DFT results

compound	space group	system	functional	remark	defect formation energy [eV]
Cd$_3$Zr	Pm$\bar{3}$m, #221	neutral vacancy on the Cd sublattice ($\mathrm{V_{Cd}}$), Cd-rich case, periodic cell with 32 atoms	r²SCAN	-	1.8
In$_6$P$_2$As$_3$Sb	P1, #1	neutral Sb on the As site ($\mathrm{Sb_{As}}$) (site 2 of 3), vs. pure elements, 24 atoms/cell	LDA	doubtful: it includes the strain energy of another functional's geometry	0.3
SnNiAuIn	P3m1, #156	neutral Sn self-interstitial ($\mathrm{Sn_{i}}$), vs. pure elements, 36 atoms/cell	HSE06	doubtful: it includes the strain energy of another functional's geometry	1.0
Pd$_2$IrMg$_6$	P$\bar{3}$m1, #164	neutral vacancy on the Mg sublattice ($\mathrm{V_{Mg}}$) (next to 1 Ir, 3 Mg and 3 Pd), vs. pure elements, 36 atoms/cell	AM05	doubtful: it includes the strain energy of another functional's geometry	0.7